rock-salt BaS by rev-vdW-DF2 => calculated Eg 2.1 eV; vs measured: band gap 3.78 eV
rock-salt LaP, +1.5% uniaxial strain along [001], other dimensions held by DFT (r2SCAN) => mean nearest-neighbour (NN) spacing 3.036 Å, minimum first-shell distance around P 3.036 Å, longest P bond length in the first coordination shell 3.081 Å
AlBN2 [P-4m2] by DFT-PBEsol => unit-cell parameter a 2.796 Å, lattice constant c 4.128 Å, density 3.386 g/cm³, mean nearest-neighbour (NN) spacing 1.693 Å, minimum first-shell distance around B 1.643 Å, longest B bond length in the first coordination shell 1.643 Å
LiMgAs [F-43m], at 20 GPa by MS2 => hole effective mass (harmonic mean over directions) 0.357 mₑ